First-principles data

Calculations on an O atom (neighbours Zn at 1.91 Å (which has 5 O), Zn at 2.03 Å (3 O), In at 2.09 Å (5 O), Zn at 2.36 Å (5 O); 2.6 Å from the defect) at interstitial H (charge -1; as H on metal; nearest metals Zn at 1.6 Å, In at 1.8 Å, Zn at 3.0 Å, Ga at 3.2 Å and In at 3.3 Å) in amorphous InGaZnO4 quenched at 270 K/ps with LAK ΔSCF on r2SCAN geometries (remark: not checked against measurements; a learned potential made the glass; usually not the lowest form at this charge; includes a lasting rearrangement of the glass; without the cell's charged background, about 0.2 eV higher per unit of positive charge) yield a core-level O 1s binding-energy shift (relative to its element's mean in the defect-free film) of -1.22 eV.